| formula | symmetry | case | method | remark | result |
|---|---|---|---|---|---|
| gaseous PMe2(NEt2) | - | name: (diethylamino)dimethylphosphine | r2SCAN-D4//ωB97X-D3(BJ) | not checked against measurements | ionization energy without geometry relaxation 7.64 eV; IE_ad 6.72 eV |
| SiH₂I₂* dissociation to SiH₂I* + I* on Ni-terminated δ-Ni₂Si(100) (cell axes ordered b < a < c) | - | - | rev-vdW-DF2 | this method missed its lab check; an adsorbate has partly split; it probably has a faster way to split | activation energy from the adsorbed reactant 0.30 eV |
| 8-formula-unit anatase TiO₂ cell containing 2 Sc_Ti and 2 F_O | - | lowest-energy configuration found, relaxed to zero stress, space group C2/m, parent anatase axes with a ≤ b | DFT-PBEsol | the same calculation in PBEsol on the r2SCAN+rVV10 structure missed its lab check | high-frequency dielectric constant along a 5.29; ion-clamped dielectric constant along b 5.74; ε∞ along c 4.86 |
| the gas-phase oxidative addition Rh(EtCp)(CO) + H2 → RhH2(EtCp)(CO) | - | - | PW6B95-D3(BJ)//ωB97X-D3(BJ) | the same calculation in ωB97M-V missed its lab check on transition metals' reaction enthalpies | ΔHr(T = 298 K) -138.3 kJ mol⁻¹ |
| solid Zn(C14H28N3OS)2 (C14H28N3OS has SMILES CC(C)N(C(=O)N=C([S-])N(C(C)C)C(C)C)C(C)C) | - | molecular crystal, P21, Z = 2 (primitive cell) | rev-vdW-DF2 | this method missed its lab check on differences between like compounds; this functional's sublimation energies depend on the pseudopotentials | energy of sublimation in the static-lattice approximation 184.3 kJ mol⁻¹; ΔH_subl at T = 298 K 181.6 kJ mol⁻¹; crystal dissociation energy into unrelaxed monomers 196.1 kJ mol⁻¹; energy change upon gas-phase geometry optimization of a molecule extracted from the crystal -11.8 kJ mol⁻¹ |
| bare (0001) face of ruthenium | - | reaction SiH(NMe2)3 → Si(NMe2)3* + H* (SiH(NMe2)3 = tris(dimethylamino)silane) at a full inhibitor layer of (dimethylamino)trimethylsilane (bound by SiMe3(NMe2) → SiC5H14N* + ½ H2; 1.9 per nm²), 1.57 nm² periodic slab model | optB88-vdW//r2SCAN+rVV10 | not checked against measurements; from a constrained structure, not a true saddle; the inhibitors move aside, over an unknown barrier; the top may be a constrained point on the way into the layer | TS energy relative to separated reactants -0.22 eV |
| β-Ga2O3 | C2/m | C on O's site, on the O site with 3 Ga neighbours at a mean 1.91 Å, net spin 0 μB at charge +2 and 1 μB at charge +1, in a metastable form at charge +1 | HISS | one charge is never the lowest (negative U); such values missed their lab check | vertical transition energy for radiative electron capture, initial charge state +2 0.53 eV; vertical electron photoionization energy of the defect in charge state +1 3.42 eV |
| dissociative (e,2e) ionization of gas-phase W(C₆H₆)(CO)₂ to C₆H₆⁺ and neutral W(CO)₂ | - | - | PBE0-D3(BJ)//ωB97X-D3(BJ) | not checked against measurements | thermochemical threshold at 0 K 12.56 eV |
| amorphous InGaZnO4 | - | nearest metal to an H on metal at an O vacancy holding two H (charge 0) | DFT (r2SCAN) | such values missed their lab check, which had only other elements; a learned potential made the glass; some sites include a lasting rearrangement of the glass | unsigned ¹¹⁵In QCC (C_Q), avg. of 8 In sites 343 MHz; ¹¹⁵In quadrupole coupling e²qQ/h (C_Q), smallest magnitude among 8 sites occupied by In 154 MHz; max abs(C_Q) for ¹¹⁵In over 8 sites where that atom is In 570 MHz; site-to-site variation in the absolute ¹¹⁵In quadrupole coupling constant C_Q (1σ, 8 indium sites) 134 MHz |
| bare Ge(100), with buckled dimers (p(2×2)) | - | surface Ge atom (bonded to 3 Ge; level with the surface's top heavy atom; one of 4 alike) | HSE06 ΔSCF on r2SCAN+rVV10 geometries | a 3p hole stands in for the 3d one | vacuum-referenced Ge 3d5/2 core-level binding energy calibrated against one experimental peak 33.35 eV; Ge 3d5/2 binding energy shift relative to the substrate peak -0.47 eV |
| gaseous Pb(OH)⁻ | - | anion of: hydroxolead | ωB97M-V//ωB97X-D3(BJ) | - | spin multiplicity of the lowest electronic state 3 |
| amorphous Al₂O₃ (7.2 F nm⁻²) | - | reaction Al* + NH3(g) → Al(NH3)* at a top Al atom (originally bonded to 2 O and 2 F), in-plane supercell area: 1.11 nm2 | r2SCAN+rVV10 | not checked against measurements; a state may be metastable; one patch of a glass that a learned potential made; the surface is metastable, as it has a lower form | reaction energy of the ligand's uptake -1.27 eV |
| wurtzite gallium mononitride | No. 186 | O in an interstitial position (Oᵢ), charge 0, atom: N with 1 O at 1.46 Å and 3 Ga at 1.89 to 2.11 Å, 1.5 Å from the defect | r2SCAN ΔSCF | such values missed their lab check | EB(N 1s) − EB(N 1s, perfect crystal) 0.91 eV; initial-state N 1s binding-energy shift with respect to the pristine crystal 0.60 eV; core-hole screening component of the nitrogen 1s XPS chemical shift vs. the defect-free crystal 0.31 eV |
| 180°-twisted (antiparallel) HfS₂ bilayer whose stacking slides from AbC AcB to AbC BaC | - | -4% equibiaxial strain, bottom-up stacking notation, uppercase anions | optB86b-vdW | not checked against measurements; sensitive to the choice of valence shells | shear domain wall energy (Frenkel-Kontorova model) 0.678 eV/nm; line energy of a tensile domain wall in the Frenkel-Kontorova model 1.101 eV/nm; width of a tensile domain wall in the Frenkel–Kontorova model 8.03 nm |
| amorphous InGaZnO_x (In/Ga/Zn molar ratio 1/4/1) | - | O atom (bonded to 2 Ga and 1 Zn; 3.13 Å from the defect) at an O vacancy holding one H (charge +1; as H on metal; the missing O was bonded to 1 In and 2 Ga; nearest metals Ga at 1.7 Å, Ga at 1.9 Å, In at 2.2 Å, Ga at 3.4 Å and In at 3.4 Å) | LAK on r2SCAN geometries | such values missed their lab check; a learned potential made the glass; the sign means little, as η is near 1 | ¹⁷O quadrupolar coupling constant C_Q -3.62 MHz |
| TiO₂:Sc (anatase, 3 Sc_Ti and 1 Sc_int in 16 formula units) | - | most stable of the configurations tested, unstressed P1 structure, axes as in ideal anatase with a ≤ b, single-domain constant-strain values at 0 K | DFT-PBEsol | the same calculation in r2SCAN+rVV10 missed its lab check; the cell is polar, so this may be a frozen ferroelectric's response | orientationally averaged static dielectric constant 54.8; εs along a 70.6; b-axis static k value 70.1; zero-frequency relative permittivity for E ∥ c 23.8 |